[SCAN] SrSbAsO6 (P312) (remark: doubtful): orientationally averaged effective hole mass (harmonic average) = 4.438 mₑ
[DFT-LDA] HCl (Pnma), at 3 GPa: calculated bandgap = 4.71 eV